Computed values

| formula | space group | theory | number of electrons in occupied 3d states per V atom | centroid of the occupied V 3d PDOS (E_F = 0) [eV] | number of electrons in occupied 3d states per Mn atom | centroid of the occupied Mn 3d PDOS (E_F = 0) [eV] | number of electrons in occupied 3d states per Fe atom | centroid of the occupied Fe 3d PDOS (E_F = 0) [eV] |
|---|---|---|---|---|---|---|---|---|
| cubic FeMnV6 | Pm-3, cubic | r2SCAN | 4.0 | -1.66 | 5.7 | -2.40 | 6.8 | -2.41 |